According to r2SCAN+U, Gd$_{4}$O$_{11}$U$_{2}$ (C2, #5) has a net spin moment of 0.12 μB/atom.
At the r2SCAN+U+rVV10 level, Mn(H$_{2}$PO$_{4}$)$_{2}$·4H$_{2}$O (P$\bar{1}$, #2) shows a net spin moment of 0.00 μB/atom.
According to r2SCAN+rVV10, Cs2CaPaSe4 (P2/m) has a net spin moment of 0.00 μB/atom.
At the r2SCAN+U+rVV10 level, Cl$_{4}$FeRa (I4$_{1}$22, #98) shows a net spin moment of 0.00 μB/atom.
At the r2SCAN meta-GGA level, Cr3Ir5 (Amm2) shows a net spin moment of 0.14 μB/atom.
According to r2SCAN+rVV10, Cr$_{2}$Na$_{3}$PaTe$_{6}$ (C2/m, #12) has a net spin moment of 0.67 μB/atom.
According to r2SCAN meta-GGA, Au$_{5}$Ni (Cmmm, #65) has a net spin moment of 0.00 μB/atom.
According to r2SCAN meta-GGA, La$_{2}$O$_{8}$RhRu (P$\bar{1}$, #2) has a net spin moment of 0.00 μB/atom.
At the r2SCAN meta-GGA level, V6CoRu5 (Immm) shows a net spin moment of 0.49 μB/atom.
According to r2SCAN+U, Fe$_{2}$HKO$_{12}$Se$_{4}$ (P2, #3) has a net spin moment of 0.00 μB/atom.
At the r2SCAN meta-GGA level, Cu$_{3}$O$_{6}$W (Pa$\bar{3}$, #205) shows a net spin moment of 0.00 μB/atom.
According to r2SCAN+rVV10, CrRb$_{2}$S$_{4}$Ti (Fddd, #70) has a net spin moment of 0.50 μB/atom.
At the r2SCAN+U level, Ba$_{2}$Cr$_{2}$LaO$_{8}$Ta (P4/mmm, #123) shows a net spin moment of 0.00 μB/atom.
At the r2SCAN meta-GGA level, ScY (Pmma, #51) shows a net spin moment of 0.69 μB/atom.
According to r2SCAN+U, O$_{6}$PbPuRh (P$\bar{3}$1c, #163) has a net spin moment of 0.00 μB/atom.
According to r2SCAN meta-GGA, CrFePt14 intermetallic (P4/mmm, #123) has a net spin moment of 0.00 μB/atom.